Simulation summary

gas-phase reaction Cr(C2H4)(CO)5 → Cr(CO)5 + C2H4; a collision-limit estimate on CCSD(T)//PBE0-D3(BJ) (remark: not checked against measurements; the program warned about an electronic state); common logarithm of an upper bound on the high-pressure-limit rate constant in s⁻¹ at 200 °C 4.6; common logarithm of an upper bound on the high-pressure-limit rate constant in s⁻¹ at 300 °C 7.0; common logarithm of an upper bound on the high-pressure-limit rate constant in s⁻¹ at 400 °C 8.6
zinc blende AlN with Zn on 6.25% of the cation sites and Mo on 2.08% of the cation sites, stress-free, one quasi-random Al44Zn3MoN48 cell; DFT (LDA) (remark: not checked against measurements); energy relative to the wurtzite-type (B4) structure 26.1 meV per formula unit
amorphous SiO2 surface with an OH density of 4.1 nm⁻², reaction O-SiH2(NEt2)* → O-SiH2(NHEt)* + CH2=CH2 (alkene elimination; following O-H* + SiH2(NEt2)2 → O-SiH2(NEt2)* + HNEt2; the grafted Si is bonded to one O of the surface), 1.45 nm² simulation cell; r2SCAN+rVV10 (remark: not checked against measurements; one patch of a glass that a learned potential made); E_a 1.95 eV; barrier for the back reaction of the adsorbed products 0.98 eV
amorphous InGaZnO4 (cooled at 270 K/ps), Ga atom (bonded to 4 O; 3.14 Å from the defect) at an O vacancy holding one H (charge +1; as H on metal; the missing O was bonded to 1 In, 1 Ga and 2 Zn; nearest metals Zn at 1.6 Å, In at 2.2 Å, Zn at 2.6 Å, Ga at 3.1 Å and In at 3.4 Å); LAK on r2SCAN geometries (remark: such values missed their lab check; a learned potential made the glass; includes a lasting rearrangement of the glass); ⁷¹Ga QCC (C_Q) -23.6 MHz